DFT results

Q: What does PBEsol give for Al4CoMnO8 (space group F-43m) (remark: not the ground state)?
A: The mean electron mass is 3.51 electron masses.